Formula; Space group; Case; Method; Remark; Result
ZnO:Mn (P63mc, [Mn] = 1.2×10²¹ cm⁻³, 2.78% of Zn sites); -; periodic charge-neutral doping, pristine r2SCAN lattice constants, SOC not included; TASK on r2SCAN geometries; not checked against measurements; "total spin moment per impurity 5 μB; magnetisation projected onto the Mn atom 4.55 μB; mag. moment on the atoms bonded to Mn 0.10 μB"
gaseous SiF3(iPr-amd)⁻; -; doublet, anion of: (N,N'-diisopropylacetamidinato)trifluorosilane; ωB97X-D3(BJ); the ion is at best metastable; zero point energy (ZPE) 6.882 eV
intermetallic Al3Hf; #139; freestanding [110]-oriented nanowire, 0.48 nm in diameter,, tI8 D0₂₂ lattice, 6 atoms per period along the axis, as Al4Hf2; RPBE on rescaled r2SCAN geometries; partly reconstructed from the ideal cut; "largest local magnetic moment on any atom 0.37 μB; lowest signed atom-resolved magnetic moment (positive along the largest moment) -0.01 μB; net magnetic moment per 6-atom cell (sum of atomic moments) 0.78 μB"
the gas-phase abstraction Ir(EtCp)(CO)2 + H → Ir(cyclo[C(CH2CH2)CHCHCHCH])(CO)2 + H2; -; -; ωB97M-V//ωB97X-D3(BJ); this method missed its lab check on activation energies; activation enthalpy at 298 K relative to the separated reactants on the doublet surface 37.3 kJ mol⁻¹
SiOCN (amorphous, 11 at% H, model formula Si40O40N18C10H14); -; reaction Si-O + H2S → Si-SH + H-O of one molecule with one Si-O bond, one representative bond, r = 1.61 Å, attacked atom Si (neighbors O ×2, N ×1, C ×1), leaving atom O (neighbors Si ×2, bond angle 152°); rev-vdW-DF2 on r2SCAN+rVV10 geometries; "the same calculation in r2SCAN+rVV10 missed its lab check on reaction energies; the glass is a bond-switching model; the attacked bond doesn't fully break"; E(product) − E(empty glass) − E(free molecule) 1.90 eV
isolated slab with 6 metal-atom layers built from bulk antipolar Pbca Hf0.5Zr0.5O2 in the (001) orientation; -; indexed using lattice parameters 10.0, 5.2 and 5.1 Å, Hf planes alternating with Zr planes, 2 exchange(s) of type O → 2 F per 53 Å² on each of the two surfaces; PBEsol on r2SCAN+rVV10 geometries; not checked against measurements; "γ_surf (mean of both faces, relative to the crystal and free HF and H2O at 0 K) 0.01 J m-2; formation energy relative to bulk monoclinic P21/c and gas-phase HF and H2O at 0 K 44.3 meV per cation; energy of the parent bulk crystal relative to the bulk monoclinic (P21/c) phase 41.1 meV per cation; unsigned vacuum potential jump ΔV_vac between opposite faces 0.01 eV"
gaseous IrO2Cl; -; name: chlorodioxoiridium; G0W0@ωB97X-D3(BJ)//ωB97X-D3(BJ); not checked against measurements; "ionization energy of occupied level 1, counted from the highest, degenerate levels grouped 10.5 eV; ionization energy of occupied level 2, counted from the highest, degenerate levels grouped 11.4 eV; ionization energy of occupied level 3, counted from the highest, degenerate levels grouped 12.4 eV; ionization energy of occupied level 4, counted from the highest, degenerate levels grouped 13.1 eV; ionization energy of occupied level 5, counted from the highest, degenerate levels grouped 13.4 eV; ionization energy of occupied level 6, counted from the highest, degenerate levels grouped 13.5 eV"
OH- and H-passivated Si(100)-2×1 (one of each per dimer, OH lining one side of the row and H the other); -; "O atom (in a molecule with no bond to the surface; bonded to C; accepting 2 H bonds from O) of intact adsorbed benzaldehyde, adsorbate coverage of 0.85 per nm²"; r2SCAN on r2SCAN+rVV10 geometries; "the surface is metastable, as it has a lower form; at best metastable, as a reacted form is lower"; Bader charge on O in the ground state -1.18 e
amorphous In-Zn oxide (In:Zn = 1:3); -; "In atom (bonded to 5 O; 3.95 Å from the defect) at interstitial H (charge -1; as H on metal; nearest metals Zn at 1.7 Å, In at 1.9 Å, Zn at 2.2 Å, In at 2.5 Å and Zn at 2.9 Å)"; LAK on r2SCAN geometries; "such values missed their lab check, which had only other elements; a learned potential made the glass; usually not the lowest form at this charge"; C_Q(¹¹⁵In) 174 MHz
Nb_4 on β-Si3N4(10-10) (4.5 NH2 nm⁻² and 4.5 NH nm⁻²); -; adsorbed without reacting with the surface; HSE06+D3(BJ)//r2SCAN+rVV10; "the same calculation in r2SCAN+rVV10 missed its lab check; may include a change of the surface itself; rests on an intact structure that is metastable against reacting with the surface; the flat form isn't level"; energy difference between heaped or upright and flat-lying structures (former minus latter) -0.45 eV
a single Ru adatom on monolayer 1T-PtSe2; -; -; rev-vdW-DF2; the same calculation in r2SCAN+rVV10 missed its lab check on barriers; minimum activation energy for surface diffusion by hopping 0.895 eV
Ga DB (3 N back-bonds) with Ge on the Ga site, Si3N4 on polar GaN, near-interface; -; d = 0.6 Å into GaN, interface 1: Ga-polar GaN(0001)/Si3N4; HSE; "one site in one model; shallow levels aren't counted"; "lowest-energy charge state with the Fermi level at the GaN valence band edge 2 e; lowest-energy charge state with the Fermi level at the GaN CBM 0.00 e"
hydroxylated α-cristobalite SiO2(101) (single silanols, 4.9 OH/nm²); -; band of the bend of OH bonded to Hf and Si (one mode per cell) at the reacting site before the step O-HfI3* + NH3 → O-HfI2(NH2)* + HI (earlier: HfI4 binds at O-H and loses I as HI), 1.6 nm² surface cell; r2SCAN+rVV10; not checked against measurements; IR intensity per cell with the field normal to the surface 100 km/mol
polar o-Hf0.5Zr0.5O2 with 6.25% of the cations replaced by Sr and 3.12% of the O sites left vacant as compensation; -; εxx = εyy = -2% referred to the polar phase's (111) plane, this phase's own lowest-energy orientation, one SQS realization, Hf15Zr15Sr2O62; HSE06 on r2SCAN+rVV10 geometries; not checked against measurements; theoretical E_gap (counting any defect levels) 5.35 eV
bare Pt(111); -; ordered monolayer of the sulfonic acid C8H18O3S (R-SO3H → RSO3* + ½ H2, R = octyl), 3.75 molecules per nm², 1 per cell; optB88-vdW on rev-vdW-DF2 geometries; "this kind of calculation missed its lab check; such changes were mostly too negative; noisy by about 0.05 eV"; work-function modification Δϕ due to the coating -0.21 eV
Ta(NMe2)5 adsorbed on hydroxylated bixbyite In2O3(111), with 3.4 bridging OH per nm²; -; 0.56 intact molecules per nm²; r2SCAN+rVV10; "the gap nearly closes, so it's sensitive to the cell and method; a bond of the surface opens"; "shortest Ta(adsorbate)-O(surface) bond length 2.20 Å; smallest H-acceptor separation among surface-donated O-H···N hydrogen bonds 1.91 Å; maximum adsorption-induced Ta–N bond length change 0.077 Å; maximum adsorption-induced C–N bond length change -0.024 Å; maximum adsorption-induced C–H bond length change 0.024 Å"